DFT results

Q: What does LAK give for ordered In₀.₅Al₀.₅N (P3m1, No. 156) (+0.5% [0001] uniaxial strain)?
A: The hole mass (harmonic mean over directions) is 0.531 m_e, the energy relative to the unstrained cell is 0.273 meV/atom and the uniaxial stress, positive in tension is 1.521 GPa.

Task: estimate the r²SCAN result for GaKGeSeS₃ (P1, No. 1).
Answer: hole mass (harmonic mean over directions) 1.126 m_e

Task: estimate the SG4 result for AuRb₂Br (R-3m, No. 166).
Answer: hole mass (harmonic mean over directions) 3.236 m_e

Q: What does r²SCAN give for AlInBP₃ (Cm, No. 8)?
A: The hole mass (harmonic mean over directions) is 0.293 m_e.

Q: What does r²SCAN give for TaCs₃Te₂Po₂ (Fmm2, No. 42)?
A: The hole mass (harmonic mean over directions) is 1.055 m_e.

Q: What does optB88-vdW give for TlRbO₂ (R-3m, No. 166) (using the RbLaO₂ cell parameters) (remark: doubtful)?
A: The hole mass (harmonic mean over directions) is 1.846 m_e.

Q: What does PBEsol give for HfZn₂O₄ (Pbam, No. 55)?
A: The hole mass (harmonic mean over directions) is 1.414 m_e, the shear modulus (Hill average) is 59.84 GPa, the Young's modulus (Hill average) is 160.6 GPa, the Poisson's ratio (Hill average) is 0.342 and the longitudinal speed of sound in a polycrystal is 5.720 km/s.

Task: estimate the r2SCAN+rVV10 result for AgScS₂ (P-42₁m, No. 113).
Answer: hole mass (harmonic mean over directions) 0.575 m_e